Simulation summary

compound & symmetry & functional & compression modulus [GPa] \\
\hline
BiMn2O6 & P-31m & r2SCAN+U & 176 \\
YFe5P3 & Pnma & r2SCAN meta-GGA & 127 \\
Hf2Mn2Fe2Si5 & Ibam & r2SCAN meta-GGA & 140 \\
FeThSi & I4$_{1}$md, #109 & r2SCAN meta-GGA & 107 \\